{"formula": "trigonal Co5Cu2", "sg": "P3m1, No. 156", "case": "Pt substituting for Co (site 10 of 10), 3.33% Pt substitution", "xc": "r²SCAN", "density of states within about 0.4 eV of the Fermi level [states/eV per atom]": 0.671, "spin polarisation near the Fermi level [%]": -59.68, "net spin moment of the cell [μB]": 50.27, "largest spin moment on one atom [μB]": 1.868}
{"formula": "tetragonal Pd5Au4Bi", "sg": "P4/mmm, No. 123", "case": "(110) slab, t_film = 7.1 Å", "xc": "r²SCAN", "density of states within about 0.2 eV of the Fermi level [states/eV per atom]": 0.563}
{"formula": "monoclinic Co3Ni2O8", "sg": "C2/m, No. 12", "xc": "MACE-MPA-0 (machine-learned potential)", "volume [Å³ per atom]": 9.6}
{"formula": "GaP", "sg": "R-3m", "case": "(0001) surface, 6.4 Å film", "xc": "r²SCAN", "calculated band gap [eV]": 2.15, "lab value": "bulk GaP (phase not stated): band gap = 2.34 eV (indirect, valence band top at zone centre to X)"}
{"formula": "CoNi2Se4", "sg": "C2/m", "case": "(001) surface, 5.3 Å film", "xc": "GGA-PBEsol", "work function [eV]": 5.09}
{"formula": "tetragonal Ti4TaCo5", "sg": "P4/mmm, No. 123", "xc": "GGA-PBEsol", "density of states within about 0.2 eV of the Fermi level [states/eV per atom]": 0.981, "spin polarisation near the Fermi level [%]": 15.00, "largest spin moment on one atom [μB]": 0.747}
{"formula": "AlB2P3", "sg": "P63mc", "case": "Ge substituting for B (site 2 of 2), 1 in 16", "xc": "DFT-LDA", "remark": "doubtful: it includes the strain energy of another functional's geometry", "substitution energy [eV]": 1.55}
{"formula": "rhombohedral Sc3HfPd4", "sg": "R-3m, No. 166", "case": "(11-20) slab, t_film = 6.9 Å", "xc": "HSE", "remark": "doubtful: it includes the strain energy of another functional's geometry", "surface energy [J/m²]": 1.30}
{"formula": "Ru3CoAl4", "sg": "I4/mmm", "xc": "GGA-PBEsol", "calculated band gap [eV]": 0.00}
{"formula": "tetragonal Co3CuAl4", "sg": "P4/mmm, No. 123", "xc": "r²SCAN", "lattice constant a [Å]": 2.822, "lattice constant c [Å]": 11.70}
{"formula": "orthorhombic Rh4Pd", "sg": "Immm, No. 71", "xc": "r2SCAN+rVV10", "density of states within about 0.4 eV of the Fermi level [states/eV per atom]": 1.439}
{"formula": "rhombohedral ordered MgZr0.5Ti0.5O3", "sg": "R3, No. 146", "xc": "AM05", "volume [Å³ per atom]": 10.9}
{"formula": "Fe3PtNi2", "sg": "P4/mmm", "case": "(110) surface, 7.3 Å film", "xc": "DFT-LDA", "remark": "doubtful", "spin polarisation near the Fermi level [%]": -65.00}
{"formula": "rhombohedral Zr2Ti2CrN5", "sg": "R3m, No. 160", "case": "neutral vacant N site (next to 6 Ti), cell size N_atoms = 40", "xc": "r²SCAN", "mean outward shift of the defect site's first shell of neighbours [Å]": 0.079, "largest shift of a host atom [Å]": 0.087}
{"formula": "rhombohedral Hf5NbN6", "sg": "R32, No. 155", "case": "neutral antisite Hf on the Nb sublattice, cell size N_atoms = 48", "xc": "r²SCAN", "mean outward shift of the defect site's first shell of neighbours [Å]": 0.008, "largest shift of a host atom [Å]": 0.020}
{"formula": "TiNb2", "sg": "Cmcm", "case": "(001) surface, 7.1 Å film", "xc": "r²SCAN", "surface energy [J/m²]": 1.99}
{"formula": "tetragonal ordered CaMg0.25Zn0.75", "sg": "I4/mmm, No. 139", "xc": "GGA-PBEsol", "volume [Å³ per atom]": 25.0}
{"formula": "RhZn", "case": "(110)-oriented film, approx. thickness 10 Å, Ag instead of the outermost Rh", "xc": "GGA-PBEsol", "calculated band gap [eV]": 0.00}
{"formula": "InAlPAs", "sg": "Pmn21", "case": "(100) surface, 10.2 Å film", "xc": "r2SCAN+rVV10", "remark": "doubtful: it includes the strain energy of another functional's geometry", "surface energy [J/m²]": 0.90}
{"formula": "tetragonal MnFe2Ni", "sg": "I4/mmm, No. 139", "xc": "GGA-PBEsol", "remark": "doubtful", "density of states within about 0.2 eV of the Fermi level [states/eV per atom]": 0.948, "mean Fermi velocity [10⁵ m/s]": 2.644, "spin polarisation near the Fermi level [%]": -27.14, "shear modulus (Hill average) [GPa]": 125.6, "Young's modulus (Hill average) [GPa]": 310.5, "elastic constant C11 [GPa]": 307.9}
{"formula": "hexagonal Zr6ZnBiSb", "sg": "P-6, No. 174", "xc": "OFR2", "remark": "doubtful: it includes the strain energy of another functional's geometry", "energy of mixing from Zr6ZnSb2 and Zr6ZnBi2 in the P-62m structure [meV/atom]": -0.073}
{"formula": "orthorhombic Pd8InGa2", "sg": "Immm, No. 71", "case": "Ni substituting for Pd (next to 2 Ga, 2 In and 7 Pd), 1 out of 24", "xc": "r²SCAN", "substitution energy [eV]": 0.85}
{"formula": "orthorhombic Ba2Pt3", "sg": "Cmce, No. 64", "case": "(110) slab, t_film = 7.3 Å", "xc": "r²SCAN", "surface energy [J/m²]": 0.94}
{"formula": "Fe10Si", "case": "(100) film, about 10 Å thick, with Ni for the outermost Fe", "xc": "r²SCAN", "work function [eV]": 4.37}
{"formula": "NbMnIrAl", "sg": "F-43m", "case": "(110) surface, 4.3 Å film", "xc": "GGA-PBEsol", "density of states within about 0.2 eV of the Fermi level [states/eV per atom]": 1.023, "spin polarisation near the Fermi level [%]": -32.69, "largest spin moment on one atom [μB]": 2.443}
{"formula": "trigonal BaZn2Bi2", "sg": "P-3m1, No. 164", "case": "Li substituting for Zn, 1 out of 12", "xc": "r²SCAN", "density of states within about 0.4 eV of the Fermi level [states/eV per atom]": 0.222}
{"formula": "rhombohedral Ti7Fe6", "sg": "R-3m, No. 166", "xc": "EAM (force field)", "elastic constant C44 [GPa]": 43.65, "highest zone-centre vibration of the computed cell [cm⁻¹]": 388.0, "Poisson's ratio (Hill average)": 0.322, "longitudinal speed of sound in a polycrystal [km/s]": 6.200, "transverse speed of sound in a polycrystal [km/s]": 3.179, "elastic Debye temperature [K]": 435.8}
{"formula": "cubic LaY3Po4", "sg": "Pm-3m, No. 221", "xc": "BEEF-vdW", "density of states within about 0.4 eV of the Fermi level [states/eV per atom]": 0.811}
{"formula": "HfTiN2", "sg": "P63/mmc", "case": "neutral Hf-on-Ti antisite, 32-atom cell", "xc": "WC", "density of states within about 0.4 eV of the Fermi level [states/eV per atom]": 0.142}
{"formula": "trigonal HfTaS2Te2", "sg": "P3m1, No. 156", "case": "Sb substituting for S (next to 3 Ta), 1 out of 8", "xc": "TM", "density of states within about 0.4 eV of the Fermi level [states/eV per atom]": 0.424}
{"formula": "orthorhombic ordered Si0.5Sn0.5", "sg": "Pnnm, No. 58", "case": "(010) slab, H-capped slab of thickness 12.7 Å", "xc": "GGA-PBEsol", "surface energy relative to the bulk and H2 molecules [J/m²]": 0.302}
{"formula": "monoclinic Ir2Al8Ge", "sg": "C2/m, No. 12", "case": "(010) slab, t_film = 21.4 Å", "xc": "HSE", "density of states within about 0.2 eV of the Fermi level [states/eV per atom]": 0.253}